Calculated properties

Neutral V_Sn in PdSn2 (Fm-3m) (calculated in a cell of 24 atoms) was studied in vdW-DF3-opt1, where its electronic DOS in a window of about ±0.4 eV centered on the Fermi energy equals 0.438 states/eV per atom.
SrMgAl3 (I-4m2) was studied in optB88-vdW, where its electronic DOS in a window of about ±0.4 eV centered on the Fermi energy equals 0.309 states/eV per atom.
CuAsO4 (I4_1md) was studied in SevenNet-l3i5+D3(BJ) (machine-learned potential), where its lowest optical-branch frequency at the BZ center (negative for an imaginary mode) equals 111.6 cm^-1.
the (010) Y4CuIn surface (P2_1/m) (3.5 Å thick film) was studied in DFT-r2SCAN, where its electron affinity χ equals 2.74 eV.
Within PBEsol+D3(BJ), Mg4ZnSSe4 (P1) is found to have a strong optical absorption onset E_onset at 10 μm⁻¹ of 3.697 eV, a reflectance (589 nm) of 18.94 %, a real part of the complex refractive index at 589 nm of 2.541, a k (589 nm) of 0.000, a real part of the complex refractive index at 193 nm of 2.216 and a k (193 nm) of 1.511.
Ga2AlB2As5 (Cm) was studied in HISS, where its calculated smallest valence-to-conduction band gap at the same k-point equals 1.379 eV.
Se_N (next to 1 Al, 2 Ga and 1 Sc) in ScGa2AlN4 (Amm2) (substituted fraction x = 1/16) was studied in mBEEF, where its calculated largest gap near E_F equals 2.204 eV and its calculated electronic gap between occupied and empty levels equals 0.000 eV.
Within DFT-PBEsol, an isolated sheet of Ge4SSe3 is found to have an electron affinity χ of 3.42 eV.
ZnCd3Ta2N6 (C2/m) was studied in vdW-DF-C09 (remark: doubtful: it includes the strain energy of another functional's geometry), where its Cd2TaN3–Zn2TaN3 mixing energy (C2/m endmembers as reference) equals 20.25 meV per atom.
Within DFT-PBEsol, BaSnZnSb2 (Cmc2_1) is found to have a cell volume per atom of 30.1 Å3/atom.
Within WC, Ga substituting for Zn in BeZn3Se4 (P-43m) (1 in 12) is found to have a total magnetization of the cell of 0.917 μB and a maximum atom-resolved spin moment of 0.194 μB.
Co2Cu5Al (Pmm2) was studied in MACE-MPA-0 (machine-learned potential), where its E_form equals 0.00 eV atom⁻¹.